Simulation summary

Calculations on orthorhombic LiB6C (Amm2) with hybrid DFT (HSE06) yield a calculated band gap Eg of 2.07 eV.